Calculations on the vacancy-mediated jump of one Mn solute atom into an adjacent vacant Au site in Au (gold) (space group Fm-3m) (jump distance 2.92 Å, fractional displacement (0, 0.5, 0.5)) with RPBE + a wind-force scattering model (remark: the same calculation in r2SCAN missed its lab check; the calculated sign isn't robust) yield an electromigration wind-force coefficient K, Z*_wind × ρ, with j parallel to the jump vector (negative = force in the direction of electron flow) of -28 μΩ cm.